Crystal	Space group	System	Method	Result	measured
orthorhombic Ba₂SiO₄	Pnma	-	DFT (r2SCAN)	highest infrared-active longitudinal optical mode frequency 979 cm-1	-
CdSe	P6₃mc	evaluated at temperature T = 300 K	r²SCAN+rVV10	κ_lat (a axis) 5.0 W m⁻¹ K⁻¹; phonon thermal conductivity along b 5.0 W m⁻¹ K⁻¹; κ_L along c 5.4 W m⁻¹ K⁻¹	CdSe (hexagonal, P63mc): thermal conductivity 6.9 W/(m K) (single crystal, along c); CdSe (hexagonal, point group 6mm, P63mc): thermal conductivity 6.2 W/(m K) (single crystal, in the basal plane, 293 K)